First-principles data

crystal & symmetry & system & functional & remark & ΔE_sub [eV] \\
\hline
Pd6Al5 & C2/m & Cu substituting for Pd (13-fold site), 1 in 18 & HSE06 & - & 1.44 \\
rhombohedral Sr2NiGe & R3m & Zn on the Ge site, 1 in 7 & MS-PBEl & doubtful: it includes the strain energy of another functional's geometry & 1.06 \\
orthorhombic TaIr & Pmma & Sb on the Ta site (site 1 of 2), 1 in 12 & r²SCAN-L & doubtful: it includes the strain energy of another functional's geometry & 1.78 \\
tetragonal WGeSi & P4mm & Ga on the Si site (next to 1 Ge, 4 Si and 5 W), 1 in 16 & SOGGA11 & doubtful: it includes the strain energy of another functional's geometry & 0.38 \\
monoclinic Ni6CuAl5 & C2/m & Ga on the Ni site (next to 7 Al, 1 Cu and 6 Ni), 1 in 12 & PBEsol & doubtful & 1.19 \\
Cu2CdSiSe4 & I-42m & S substituting for Se, 1 in 16 & SevenNet-l3i5 (machine-learned potential) & - & -0.23 \\
hexagonal YScB4 & P6/mmm & Hf on the Y site, 1 in 9 & rev-vdW-DF2 & doubtful: it includes the strain energy of another functional's geometry & -0.99 \\
monoclinic ordered PbS0.375Se0.375Te0.25 & Pm & Sn on the Pb site (site 1 of 8), 1 in 16 & LDA & doubtful: it includes the strain energy of another functional's geometry & 0.34 \\
monoclinic ordered In0.25Ga0.75As0.5Sb0.5 & C2 & Cd on the Ga site (site 2 of 2), 1 in 12 & PBEsol+D3 & doubtful: it includes the strain energy of another functional's geometry & 0.78 \\
tetragonal K3ZnF6 & I4/m & Ba on the K site (8-fold site), 1 in 9 & PET-MAD-S 1.6 (machine-learned potential) & - & -5.83 \\
orthorhombic CoNiSi & Pnma & Pd on the Si site, 1 in 8 & HSE06 & doubtful: it includes the strain energy of another functional's geometry & -2.84 \\
monoclinic ordered In0.375Ga0.625N & Cm & Ge on the In site (site 2 of 3), 1 in 6 & r2SCAN & - & 0.67 \\
orthorhombic CoPt6In & Pmmm & Ru on the Co site, 1 in 4 & PBEsol & - & 0.47 \\
tetragonal ordered Ba0.5Sr0.5AgTeF & P4mm & H on the F site, 1 in 8 & PET-MAD-S 1.6 (machine-learned potential) & - & 5.35 \\
monoclinic ordered Sn0.4Si0.6 & Cm & In on the Sn site (site 1 of 4), 1 in 12 & HSE06 & doubtful: it includes the strain energy of another functional's geometry & 0.36 \\
orthorhombic Ba4Au3Zn & Pmm2 & Ga on the Zn site, 1 in 4 & PBEsol & - & -0.36 \\
monoclinic PdCuP2O7 & C2 & F on the O site (site 3 of 4), 1 in 21 & PBEsol & not the ground state; doubtful & -0.89 \\
monoclinic ordered In0.625Ga0.375P & Cm & Te on the P site (site 5 of 8), 1 in 24 & r²SCAN+SOC & doubtful: it includes the strain energy of another functional's geometry & 1.11 \\
rhombohedral CaBi2RuO6 & R3 & Pb on the Bi site (site 1 of 2), 1 in 6 & AM05 & doubtful: it includes the strain energy of another functional's geometry & 0.26 \\
inverse Heusler Fe2CoGe & - & Zr on the Co site, 1 in 8 & LDA & doubtful: it includes the strain energy of another functional's geometry & 1.25 \\
wolframite-type GaTaO4 & P2/c & Ag on the Ta site, 1 in 8 & SevenNet-l3i5 (machine-learned potential) & - & 12.79 \\
Y2Pd4ZnSi3 & P-4m2 & Cd substituting for Zn, 1 in 4 & PET-OMAD-S (machine-learned potential) & - & 0.76 \\
BiTaO4 & P-1 & Li substituting for Bi (site 2 of 2), 1 in 4 & LDA & doubtful: it includes the strain energy of another functional's geometry & 1.77 \\
tetragonal ordered Sr0.75Ca0.25FeO3 & P4/mmm & Zn on the Fe site, 1 in 8 & r²SCAN+rVV10 & doubtful: it includes the strain energy of another functional's geometry & 1.41 \\
fluorite-type CoSi2 & - & Ti on the Co site, 1 in 8 & PBEsol & - & 1.76 \\
cubic FrK2As & Fm-3m & Se on the As site, 1 in 8 & r2SCAN & doubtful & -0.73 \\
tetragonal BaIrNiSi2 & I-4m2 & Co on the Ni site, 1 in 5 & HSE06 & - & 0.22 \\
chalcopyrite CuAlS2 & - & Te on the S site, 1 in 16 & r2SCAN & - & 1.66 \\
orthorhombic Au3Sb2 & Ibam & Ga on the Sb site, 1 in 12 & r2SCAN & - & -0.45 \\
hexagonal Sc3CoIn & P63/mmc & Rh on the Co site, 1 in 6 & HSE06 & - & -1.68 \\
monoclinic SrZrPdTe3 & P21/m & Fe on the Pd site, 1 in 4 & r2SCAN & - & 1.17 \\
tetragonal In3S4 & I41/amd & Cd on the In site (6-fold site), 1 in 12 & PET-OMat-S (machine-learned potential) & doubtful & -0.50 \\